Task: estimate the r2SCAN+rVV10 result for a neutral missing W atom in triclinic MoTiW2Te8 (No. 1) (supercell of 24 atoms).
Answer: average outward breathing displacement of the defect's nearest neighbours -0.053 angstrom and greatest distance moved by any host atom 0.157 angstrom

Q: What does DFT (LDA) give for the rhombohedral ScRbS2 (11-20) surface (No. 166) (slab thickness = 11.4 Å)?
A: The ionization potential is 4.59 eV.

Q: What does SevenNet-0+D3(BJ) (machine-learned potential) give for KAgCO3 (Pcca)?
A: The bulk modulus B0 is 35 GPa.

Task: estimate the hybrid DFT (HSE06) result for the tetragonal Sn4PbS5 (100) surface (No. 79) (slab thickness = 13.7 Å).
Answer: specific surface energy 0.06 J m⁻²

Q: What does r2SCAN+SOC give for MoAl (Fd-3m) (remark: doubtful)?
A: The mean carrier speed at the Fermi energy is 4.495 10⁵ m/s.

Q: What does hybrid DFT (HSE06) give for the (110) surface of PtAuAg2 (Pmm2) (9.2 Å film)?
A: The computed electronic band gap is 0.00 eV.

Q: What does OFR2 give for the monoclinic FeAs4 (001) surface (No. 12) (slab thickness = 9.3 Å)?
A: The computed electronic band gap is 0.00 eV.

Q: What does DFT (r2SCAN) give for substitutional Sn on the Ti site (5-fold site) in orthorhombic Ti4N3 (No. 65) (1 out of 16)?
A: The density of states N(E) averaged over approximately EF ± 0.4 eV is 0.499 states/eV per atom.